Computed values

1. bcc iron in Im$\bar{3}$m, (001) surface plane, 9.9 Å thick layer: LDA workfunction 4.32 eV [expt.: work function = 4.68 eV (bcc, single crystal, (001) face)]
2. Ni$_2$CoSi$_6$ in Immm, (100) surface plane, 3.8 Å thick layer: r2SCAN+rVV10 workfunction 4.71 eV
3. Au2In3Sn in R-3m, (10-11) surface, 12.0 Å film: vdW-DF-C09 workfunction 4.07 eV
4. C54-titanium disilicide, (100) surface plane, 3.6 Å thick layer: PBE workfunction 3.93 eV [expt.: TiSi2 (Fddd): work function = 3.95 eV]
5. delta-tungsten mononitride, (11$\bar{2}$0) surface plane, 7.1 Å thick layer: PBE workfunction 4.53 eV [expt.: WN (phase not stated): work function = 5 eV (capacitor top electrode material)]
6. cubic boron arsenide, (110) surface plane, 5.1 Å thick layer: PBEsol workfunction 5.54 eV
7. SnSeTe in P3m1, two-dimensional (2D) nanosheet, 2-layer: PBE+D3(BJ) (remark: doubtful) workfunction 4.93 eV
8. Ge3C in R3m, (11-20) surface, 7.2 Å film: PBEsol workfunction 4.33 eV
9. sodium indate (NaInO$_2$) in R$\bar{3}$m, (10$\bar{1}$0) surface plane, 4.7 Å thick layer: WC workfunction 4.19 eV
10. niobium carbide (NbC) in F$\bar{4}$3m, (110) surface plane, 5.1 Å thick layer: LDA workfunction 4.28 eV [expt.: NbC (Fm-3m): work function = 4.02 eV (298 K)]
11. L10 MnGa in P4/mmm, (110) surface, 7.5 Å film: LDA workfunction 4.70 eV
12. PbPd$_2$Y$_2$ in P4/mbm, (100) surface plane, 3.9 Å thick layer: PBEsol workfunction 3.45 eV
13. TaMoTe4, sheet: WC workfunction 5.06 eV
14. molybdenum disilicide (MoSi$_2$), slab cut parallel to the (001) plane, ≈8-Å-thick layer: optB86b-vdW workfunction 4.60 eV
15. GeSb$_2$Se$_2$Te$_2$ in R3m, two-dimensional (2D) nanosheet, 2-layer: rev-vdW-DF2 (remark: doubtful) workfunction 4.08 eV
16. antimony telluride (Sb$_2$Te$_3$), neutral antimony-on-tellurium antisite ($\mathrm{Sb_{Te}}$) (3-fold site) in a sheet, supercell of 35 atoms: PBE (remark: doubtful) workfunction 4.96 eV
17. Ti2CN in R-3m, (11-20) surface, 6.0 Å film: PBEsol workfunction 3.76 eV
18. dinickel silicide (Ni$_2$Si) in Fm$\bar{3}$m, (110) surface plane, 5.6 Å thick layer: PBE workfunction 4.71 eV [expt.: Ni2Si (Pnma): work function = 4.94 eV]
19. PdCo$_2$, slab cut parallel to the (001) plane, around 12 Å thick, {110} surface in the parent cubic setting, substitutional Ni on the outermost Co sites: PBEsol workfunction 4.59 eV
20. In2GaSe4, neutral In vacancy (4-fold site) in a sheet, 28-atom cell: PBEsol (remark: doubtful) workfunction 5.10 eV
21. Co$_2$Fe in P$\bar{3}$m1, (0001) surface plane, 6.2 Å thick layer: optB88-vdW workfunction 5.14 eV
22. B20 nickel monosilicide in P2$_1$3, (001) surface plane, 11.2 Å thick layer: PBEsol workfunction 4.78 eV [expt.: NiSi (Pnma): work function = 4.82 eV]
23. fluorite-type Ga$_2$Pt, (110) surface plane, 10.5 Å thick layer: PBE workfunction 4.47 eV
24. Ag$_3$In in I4/mmm, (100) surface plane, 6.3 Å thick layer: PBE+D4 workfunction 4.13 eV